Calculated properties

formula  space group  case  theory  remark  result
amorphous InGaZnO4 (cooled at 270 K/ps)  -  O atom (bonded to 1 In and 3 Zn; 3.60 Å from the defect) at an O vacancy holding one H (charge -1; as H on metal; the missing O was bonded to 1 In and 2 Ga; nearest metals Ga at 1.7 Å, Ga at 1.8 Å, In at 2.5 Å, Ga at 3.4 Å and Zn at 3.4 Å)  r²SCAN  not checked against measurements; a learned potential made the glass; metals trap two of the electrons, and in HSE06 such forms are almost never as stable as charge +1; includes a lasting rearrangement of the glass; without the cell's charged background, about 0.2 eV higher per unit of positive charge; with the core hole its sign may differ  initial-state O 1s binding-energy shift (relative to its element's mean in the defect-free film) -0.22 eV; initial-state O 1s binding-energy shift (relative to the same atom without the defect) -0.03 eV
methylated amorphous SiO$_2$ as a model for SiOCH, with 2.8 Si–CH$_3$ nm⁻² and 1.4 OH nm⁻²  -  reaction Co(CO)3(NO) → Co(CO)2(NO)* + CO, 10 Pa gas pressure, 1.45 nm² cell  transition-state theory on HSE06-D3(BJ)//r2SCAN+rVV10  not checked against measurements; its electronic state is in doubt; one patch of a glass that a learned potential made; the slab may have a lower form  Arrhenius activation energy of desorption of the gaseous product (250 °C) 0.33 eV; log10 of the rate constant of desorption of the gaseous product in s⁻¹ (250 °C) 11.5
SiHF$_2$(SiH$_3$) + H$_2$O$_2$ reaction yielding SiHF$_2$(OSiH$_3$) + H$_2$O in water  -  1 mol dm⁻³ in pure water, undissociated forms, no explicit solvent  LC-ωPBE-D3(BJ)/SMD//B3LYP-D4  checked against only a few measurements  Gibbs energy of reaction at 25 °C -540.4 kJ/mol
bare alpha-Al$_2$O$_3$ (0001)  -  -  HSE06 ΔSCF on r2SCAN+rVV10 geometries  its calibration, in a metal, may not carry over  core-level Al 2p3/2 binding energy (interior line, about 3 Å deep, from the vacuum level, calibrated to one measured line) 78.57 eV
conversion of adsorbed CH$_3$CH$_2$OH and adsorbed fluorine into adsorbed CH$_3$CH$_2$O and adsorbed HF on Ru(0001)  -  -  harmonic transition-state theory on rev-vdW-DF2  this method missed its lab check on barriers  log10 of the backward rate constant in s⁻¹ (300 °C, per site at unit coverages) 11.3
short-circuited metal-ferroelectric-metal capacitor of P4mm PbTiO$_3$(001) with RuO$_2$-terminated SrRuO$_3$(001) as the metal  -  17 cation planes thick, ending in PbO, cubic perovskite SrRuO3 strained to fit the film, abrupt single-domain model, with Sr in place of all the outermost cations at its top interface  LDA on r2SCAN+rVV10 geometries  not checked against measurements; carriers spilled into the film in r2SCAN+rVV10, so barriers and fields reflect a pinned band edge, not the interface; sensitive to spin; a band edge is near the Fermi level in r2SCAN+rVV10, so carriers may spill into the film  difference between the polarities in the two interfaces' mean electron barrier (polarized up minus down) -0.34 eV
free-standing ZrO$_2$ slab (parent phase: polar orthorhombic Pca21, orientation: (111), cation layers: 5)  -  polarization axis c, -3% applied biaxial strain, 1 OH⁻ bound to the positively poled surface and as many H⁺ to the negatively poled one per 43 Å² cell  r2SCAN+rVV10  not checked against measurements  surface energy (mean of both faces, relative to the equally strained crystal and free H2O at 0 K) 0.98 J/m²; energy relative to the bulk monoclinic (P21/c) phase without strain and free H2O at 0 K 378.8 meV per cation; energy of the equally strained crystal that it was cut from relative to the bulk monoclinic (P21/c) phase without strain 114.3 meV per cation
a-InGaZnO (In:Ga:Zn = 2:2:1)  -  O atom (bonded to 2 In and 1 Ga; 3.68 Å from the defect) at interstitial H (charge -1; as a hydroxyl; nearest metals In at 2.5 Å, In at 2.7 Å, Ga at 2.8 Å, In at 2.8 Å and In at 2.9 Å)  HSE06 on r2SCAN geometries  such values missed their lab check; a learned potential made the glass; metals trap two of the electrons, and in HSE06 such forms are almost never as stable as charge +1  quadrupole coupling C_Q of ¹⁷O 5.38 MHz
Si-terminated C54-TiSi$_2$(111) slab with one I-for-Si substitution in its top atomic layer  -  axis convention a < b < c, I relaxes away from the substitutional site  r2SCAN+rVV10 on rescaled rev-vdW-DF2 geometries  the same calculation in rev-vdW-DF2 missed its lab check on pure metals; the clean surface is partly reconstructed  substitution energy (I taken from gaseous HI minus ½ H2, Si returned to solid Si) -1.62 eV; segregation energy (from the like site 4.4 Å deep, negative if this site is favored) -4.41 eV
a-InGaZnO (In:Ga:Zn = 4:2:3)  -  Ga atom (bonded to 4 O; 3.94 Å from the defect) at an O vacancy holding one H (charge +1; as H on metal; the missing O was bonded to 2 In and 2 Zn; nearest metals In at 2.0 Å, Zn at 2.2 Å, In at 2.3 Å, Zn at 2.6 Å and In at 3.4 Å)  LAK on r2SCAN geometries  such values missed their lab check; a learned potential made the glass  quadrupole coupling C_Q of ⁷¹Ga -18.8 MHz
Ga$_2$O$_3$ (amorphous)  -  Ga atom (neighbours O at 1.82, 1.90, 1.92 and 1.96 Å; H at 1.75 Å; nearest metal Ga at 2.86 Å; 1.75 Å from the defect) at interstitial H (charge 0; as H on metal; nearest metals Ga at 1.8 Å, Ga at 2.2 Å, Ga at 2.6 Å, Ga at 2.8 Å and Ga at 3.4 Å)  LAK on r2SCAN geometries  a learned potential made the glass; the isotropic part lacks core polarization; this form is never the stable one in HSE06  isotropic ⁶⁹Ga hyperfine coupling -216 MHz; principal ⁶⁹Ga hyperfine value (smallest in size) -174 MHz; principal ⁶⁹Ga hyperfine value (middle in size) -236 MHz; principal ⁶⁹Ga hyperfine value (largest in size) -240 MHz
insertion reaction WO$_2$Cl$_2$ + SiF$_2$ → WO$_2$(SiClF$_2$)Cl in the gas phase  -  -  ωB97M-V//ωB97X-D3(BJ)  this method missed its lab check on transition metals' reaction enthalpies; a species has a lower, rearranged form  reaction enthalpy at 298 K -92.6 kJ/mol; Gibbs energy of reaction at 100 °C and 1 bar -34.2 kJ/mol; Gibbs energy of reaction at 200 °C and 1 bar -17.6 kJ/mol; Gibbs energy of reaction at 300 °C and 1 bar -1.1 kJ/mol; Gibbs energy of reaction at 400 °C and 1 bar 15.5 kJ/mol
pristine Cu(111)  -  band of the C-C stretch of CH bonded to two C (mixed with the bend of CH bonded to two C; the highest in wavenumber of 3 such; 2 modes per cell) at the reacting site after the step aniline → NHPh* + H* (aniline dissociates at a bond to H), 0.9 nm² supercell  PBEsol  not checked against measurements; the product may have lower forms  infrared intensity (per cell, field normal to the surface) 1.8 km/mol
β-silicon nitride  -  C-C pair ($\mathrm{C_{Si}}$–$\mathrm{C_{Si}}$), charge -1, spin 1/2, about C1 symmetry, nucleus: Si with 4 N at 1.72 to 1.74 Å, 2.58 Å from the atom with the most spin  HSE06  this charge is never the stable one; the isotropic part lacks core polarization  isotropic ²⁹Si hyperfine coupling a -81.0 MHz; axial ²⁹Si hyperfine coupling b (A∥ = a + 2b) -4.39 MHz
indium nitride  -  W-for-In substitution ($\mathrm{W_{In}}$)  r2SCAN with HSE06 band edges  a further charge may be stable; this method missed its lab check  highest stable charge 3 e; lowest stable charge 0.00 e
Al_Hf–V_O pair at the 180° (100) DW in polar o-phase HfO$_2$ (Pca2_1)  -  tetragonal distortion in phase across the boundary, polar layers not offset, net charge +1, pair at nonpolar parent coordinates (0, 0, 0) and (0.25, -0.25, 0.25), O site of coordination number 3, 51 Å² of boundary per pair  HSE06 on r2SCAN+rVV10 geometries  not checked against measurements; uncorrected for its images' field, which can attract the wall  size of its energy difference between the two domains 0.668 eV
(111)-oriented bixbyite In$_2$O$_3$ with 1.7 oxygen atoms per nm² of its clean surface exchanged for bromine at 2 Br per O  -  removal of one surface atom as InBr3(g), surface unit cell of 1.78 nm²  HSE06//r2SCAN+rVV10  not checked against measurements; an upper bound  removal energy (at the easiest site found, with any ligands taken from the surface) 4.11 eV
monoclinic hafnium oxide  P2$_1$/c, no. 14  Al-Al pair ($\mathrm{Al_{Hf}}$–$\mathrm{Al_{Hf}}$), charge -2, atom: O with 1 Al at 1.92 Å and 2 Hf at 2.11 to 2.15 Å, 1.9 Å from the defect  r²SCAN  -  Bader charge of O (ground state) -1.43 e; change in the Bader charge of O (from the perfect crystal) -0.08 e
the reaction MoOBr2* → MoBr2* + O* on Si-terminated Mo5Si3(110)  -  -  rev-vdW-DF2  this method puts whole depositions too far uphill  reaction energy (each species adsorbed separately) -0.73 eV
Ta2N  P-3m1  -  LAK  not checked against measurements  product ρλ of resistivity and mean free path (constant mean free path, along a) 11.5 ×10⁻¹⁶ Ω m²; product ρλ of resistivity and mean free path (constant mean free path, along c) 7.24 ×10⁻¹⁶ Ω m²; product ρλ of resistivity and mean free path (constant mean free path, averaged over directions) 9.63 ×10⁻¹⁶ Ω m²
CaP$_2$Rh$_2$  I4/mmm, no. 139  r2SCAN-relaxed structure  HSE06 + Boltzmann transport with a constant relaxation time  the same calculation in r2SCAN missed its lab check on Hall coefficients for a constant mean free path; so anisotropic that a polycrystal's value can lie far from the mean  ordinary weak-field Hall coefficient at 295 K (negative if electron-like) (field along a) -3.77 ×10⁻¹⁰ m³/C; ordinary weak-field Hall coefficient at 295 K (negative if electron-like) (field along c) 1.29 ×10⁻¹⁰ m³/C; ordinary weak-field Hall coefficient at 295 K (negative if electron-like) (averaged over directions) -2.08 ×10⁻¹⁰ m³/C
the gas-phase reaction Al(CH3)3 + HOSiH2OSiH2OH → Al(OSiH2OSiH2OH)(CH3)2 + CH4  -  path: proton relay through the neighboring OH; second reactant: a molecular model of a pair of neighbouring silanols; surface modeled: silica  PBE0-D3(BJ)//ωB97X-D3(BJ)  not checked against measurements; the direct proton transfer may be lower  activation enthalpy at 298 K (from separated reactants, singlet path) -41.4 kJ/mol
polar dissociation of an isolated RhOI molecule to RhO⁺ and I⁻ by electron impact  -  -  B2GP-PLYP-D3(BJ)//ωB97X-D3(BJ)  not checked against measurements  thermochemical threshold energy at 0 K 8.18 eV
amorphous In-Zn mixed oxide with a molar In-to-Zn ratio of 1:1  -  metal with a share of the trapped electrons at an O vacancy (charge 0)  r²SCAN  such values missed their lab check; a learned potential made the glass; some sites may ionize in a larger cell; some sites aren't minima in HSE06; some sites include a lasting rearrangement of the glass  size of the quadrupole coupling C_Q of ⁶⁷Zn (mean over 8 sites where that is Zn) 29.1 MHz; size of the quadrupole coupling C_Q of ⁶⁷Zn (lowest of 8 sites where that is Zn) 5.2 MHz; size of the quadrupole coupling C_Q of ⁶⁷Zn (highest of 8 sites where that is Zn) 55.0 MHz; scatter (1σ) of the size of the quadrupole coupling C_Q of ⁶⁷Zn (over 8 sites where that is Zn) 16.8 MHz